DFT results

[r2SCAN] (211)-oriented B2 HfCo surface: surface energy γ = 2.46 J m⁻²
[r2SCAN+rVV10] chalcopyrite CdSnP2 (space group I-42d), (101) surface: surface energy γ = 0.82 J m⁻²
[PBEsol] (20-23)-oriented LuHgIn surface (space group #186): surface energy γ = 1.14 J m⁻²
[r2SCAN] ZrSnTe (space group P4/nmm), (001) surface: surface energy γ = 0.36 J m⁻²
[r2SCAN] (100)-oriented LiScO2 surface (space group #141): surface energy γ = 1.05 J m⁻²
[r2SCAN] (103)-oriented LiYPdGe2 surface (space group #119): surface energy γ = 1.17 J m⁻²
[r2SCAN] (10-10)-oriented Sc3InN2 surface (space group #194): surface energy γ = 1.31 J m⁻²
[r2SCAN] (013)-oriented TaRu2 surface (space group #62): surface energy γ = 2.72 J m⁻²
[r2SCAN] Cd2ZnSe2S (space group Imm2), (132) surface: surface energy γ = 0.39 J m⁻²
[r2SCAN] (10-1)-oriented ScV3O9 surface (space group #11): surface energy γ = 0.45 J m⁻²
[r2SCAN] (131)-oriented Th6N5 surface (space group #12): surface energy γ = 1.12 J m⁻²
[r2SCAN] CaAg10Al2 (space group Fmmm), (001) surface: surface energy γ = 1.00 J m⁻²
[r2SCAN] (210)-oriented Ti5CoSb2 surface (space group #140): surface energy γ = 1.46 J m⁻²
[r2SCAN] La4Cu2O (space group I4/mmm), (114) surface: surface energy γ = 0.88 J m⁻²
[r2SCAN] (10-13)-oriented SrGaGe surface (space group #194): surface energy γ = 0.69 J m⁻²
[r2SCAN] (10-1)-oriented double perovskite La2ZnRhO6 surface: surface energy γ = 1.35 J m⁻²
[r2SCAN] Nb2CuSi2 (space group P4/mbm), (100) surface: surface energy γ = 1.78 J m⁻²
[r2SCAN] (001)-oriented KNaLaNbO5 surface (space group #129): surface energy γ = 0.62 J m⁻²
[r2SCAN] (110)-oriented Heusler Fe2TiSn surface: surface energy γ = 1.62 J m⁻²
[r2SCAN] (12-32)-oriented La3AlO6 surface (space group #148) (remark: perhaps lowered by a distortion): surface energy γ = 0.78 J m⁻²
[r2SCAN] (10-11)-oriented BaAlGe surface (space group #187): surface energy γ = 0.59 J m⁻²
[r2SCAN] ScHf4TaGe4 (space group P4/m), (121) surface: surface energy γ = 1.75 J m⁻²
[r2SCAN+rVV10] BiNiTe (space group P213), (210) surface, no spin: surface energy γ = 0.65 J m⁻²
[r2SCAN] (001)-oriented Pd4SnSb3 surface (space group #44): surface energy γ = 0.83 J m⁻²
[r2SCAN] (110)-oriented Fe2TiIn surface (space group #225): surface energy γ = 1.48 J m⁻²
[r2SCAN+rVV10] CePd5Ag2 (space group I4/mmm), (112) surface: surface energy γ = 1.68 J m⁻²
[r2SCAN] (120)-oriented Na3VO4 surface (space group #31): surface energy γ = 0.44 J m⁻²
[r2SCAN+U] (110)-oriented LiCuO surface (space group #139): surface energy γ = 0.46 J m⁻²
[r2SCAN+D4] (0001)-oriented Bi8S3 surface (space group #166): surface energy γ = 0.22 J m⁻²
[r2SCAN+rVV10] (10-1)-oriented Cu2CdGeTe3S surface (space group #8) (remark: may be polar): surface energy γ = 0.54 J m⁻²
[r2SCAN+U] (110)-oriented ZnCrF5 surface (space group #15) (remark: perhaps lowered by a distortion): surface energy γ = 0.53 J m⁻²
[r2SCAN] (31-1)-oriented Hf2TiO6 surface (space group #15): surface energy γ = 1.04 J m⁻²